Task: estimate the r²SCAN+rVV10 result for a surface Mo atom (bonded to 10 Mo, and to O of the adsorbate; 0.2 Å above the adsorbate-free surface's top heavy atom; one of 3 alike) beside intact adsorbed Hf(OEt)4 on pristine molybdenum (110) substrate (adsorbate coverage of 0.65 per nm²).
Answer: d_min(Mo–Mo) 2.71 angstrom, longest Mo-Mo bond distance 3.22 angstrom and bond length between surface Mo and adsorbate O 2.14 angstrom